compound  space group  theory  calculated band gap [eV]
V(AsO4)F  P4_1, tetragonal  r2SCAN+U+rVV10  1.49
CdI2-type SiS2  P-3m1  HSE  2.17
Cs4WS5  P2_1/m, monoclinic  r²SCAN  0.70
Zn2TiO3  P-6m2, hexagonal  r2SCAN+U  0.00